DFT results

Crystal, Symmetry, System, Theory, Remark, Result
strontium nickelate(10-10) surface, "P6_3mc, hexagonal", 13.9 Å thick layer, LDA+U, -, electron affinity χ 2.87 eV
Ca2Sr3Ba4(100) surface, "C2/m, monoclinic", 9.0 Å thick layer, HISS+SOC, doubtful: it includes the strain energy of another functional's geometry, surface energy 0.37 J m⁻²
ZrMnGe, Pnma, "(010) surface, 3.7 Å film", PBEsol, -, net magnetic moment μ 0.89 μB per atom
Sc4CSeS2, "I4/mmm, tetragonal", -, BLYP, doubtful: it includes the strain energy of another functional's geometry, energy relative to the composition-weighted average of Sc4CS3 and Sc4CSe3 in their I4/mmm forms 5.512 meV per atom